Simulation summary

Nb_2 on TiN(111):O, with O in all sites of the next N layer, lowest heaped or upright form | r2SCAN+rVV10 (remark: the program warned about an electronic state; an idealized termination) | r_min(Nb-Nb) within the cluster 2.25 Å | minimum distance to surface O atoms 2.07 Å | Bader charge transfer from the cluster to the support (positive when the cluster loses electrons) 1.39 e | net Hirshfeld spin moment of the cluster 2.4 Bohr magnetons | E_adh, frozen free-cluster reference (positive = bound) 3.70 eV
initially bare Mo(110), then modified (added N: 10.7 per nm²), recoil ejection of N from the surface, kick along the outward normal to the N atom, which has 3 N-Mo bonds to the surface and lies 0.33 Å below the highest atom, 0.84 nm² cell at 0 K, one trajectory after a recoil of 10.2 eV | r2SCAN molecular dynamics | height of the N atom above its initial position at 47.65 fs 3.51 Å | height of the N atom above its initial position at 61.56 fs 4.01 Å